HfTiGe (space group Ima2) / optB88-vdW / D(E) averaged from about 0.4 eV below to about 0.4 eV above E_F: 0.589 states/eV per atom / highest zone-center phonon frequency of the computed cell: 280.2 cm-1
Ni2PtSe6 (space group R-3) / LDA / D(E) averaged from about 0.4 eV below to about 0.4 eV above E_F: 0.441 states/eV per atom / highest zone-center phonon frequency of the computed cell: 261.7 cm-1
ScTiB4 (space group P6/mmm), 1 + 1 superlattice / HSE06 / D(E) averaged from about 0.4 eV below to about 0.4 eV above E_F: 0.200 states/eV per atom
NiPt5Cu4Ga2 (space group C2/m), at 8 GPa / HSE06 / D(E) averaged from about 0.4 eV below to about 0.4 eV above E_F: 0.260 states/eV per atom
MoSnS3Se (space group C2/m) / r²SCAN / D(E) averaged from about 0.4 eV below to about 0.4 eV above E_F: 0.486 states/eV per atom
HfV3S3Se5 (space group Pm) / HSE06+D3(BJ) / D(E) averaged from about 0.4 eV below to about 0.4 eV above E_F: 0.210 states/eV per atom / DOS spin polarization near E_F: 53.71 % / maximum atom-resolved spin moment: 1.540 Bohr magnetons
TaSe2 (tantalum(IV) selenide) (space group P-6m2) / rVV10 / D(E) averaged from about 0.4 eV below to about 0.4 eV above E_F: 0.689 states/eV per atom
ordered Zr3Sn0.5Si0.5 (space group Pm-3) / MS-B86bl / D(E) averaged from about 0.4 eV below to about 0.4 eV above E_F: 1.214 states/eV per atom / alloy formation enthalpy from the Pm-3n parent compounds Zr3Si and Zr3Sn: 14.93 meV/atom
Ga2SbTe3Se (space group Cm) / r²SCAN / D(E) averaged from about 0.4 eV below to about 0.4 eV above E_F: 0.434 states/eV per atom / highest zone-center phonon frequency of the computed cell: 248.4 cm-1
Zr8Se3S (space group Imm2) / PBEsol / D(E) averaged from about 0.4 eV below to about 0.4 eV above E_F: 0.602 states/eV per atom / G_VRH: 59.91 GPa / aggregate Young's modulus Y (VRH): 153.9 GPa / highest zone-center phonon frequency of the computed cell: 292.1 cm-1 / alloy formation enthalpy from the P63/mmc parent compounds Zr2S and Zr2Se: 6.667 meV/atom / ν (Hill average): 0.284
Ba3Fe2PbSe9 (space group P-3m1) / r²SCAN / D(E) averaged from about 0.4 eV below to about 0.4 eV above E_F: 0.570 states/eV per atom / DOS spin polarization near E_F: 4.05 % / C11: 57.48 GPa / C12: 41.77 GPa / C13: 30.10 GPa / C33: 34.14 GPa
Cd2SnPbPSb3 (space group P1) / PBEsol / D(E) averaged from about 0.4 eV below to about 0.4 eV above E_F: 0.138 states/eV per atom / highest zone-center phonon frequency of the computed cell: 296.3 cm-1 / alloy formation enthalpy from the C2 parent compounds Cd2Sn2PSb3 and Cd2Pb2PSb3: -0.137 meV/atom
CoCN2 (cobalt cyanamide) (space group P63/mmc) / HSE06 (remark: doubtful: a missing or small moment may come from starting with too little spin, or none) / D(E) averaged from about 0.4 eV below to about 0.4 eV above E_F: 0.269 states/eV per atom
ordered TiTaSe0.25S0.75 (space group I4mm) / LDA / D(E) averaged from about 0.4 eV below to about 0.4 eV above E_F: 0.587 states/eV per atom
FeIn3 (space group P42/mnm), on the lattice of RuIn3 / LDA / D(E) averaged from about 0.4 eV below to about 0.4 eV above E_F: 0.656 states/eV per atom / DOS spin polarization near E_F: -13.67 % / maximum atom-resolved spin moment: 1.791 Bohr magnetons
Fe6Co4NiPt (space group C2/m) / rVV10 / D(E) averaged from about 0.4 eV below to about 0.4 eV above E_F: 1.019 states/eV per atom / DOS spin polarization near E_F: -57.19 % / maximum atom-resolved spin moment: 2.665 Bohr magnetons